GaAl$_3$N$_3$As in Cm, at 6 GPa by r²SCAN (remark: without LO-TO splitting) → maximum zone-center phonon frequency (no LO-TO splitting) 674 cm⁻¹
L12 TiCo$_3$, +0.75% biaxial strain in the (001) plane by MEAM (force field) (remark: without LO-TO splitting) → maximum zone-center phonon frequency (no LO-TO splitting) 276 cm⁻¹
KCdSbCl$_6$ in P312 by SevenNet-0+D3(BJ) (machine-learned potential) (remark: without LO-TO splitting) → maximum zone-center phonon frequency (no LO-TO splitting) 247 cm⁻¹
anti-CdI2-type Ti$_2$O in P$\bar{3}$m1 by HSE06 (remark: without LO-TO splitting) → maximum zone-center phonon frequency (no LO-TO splitting) 505 cm⁻¹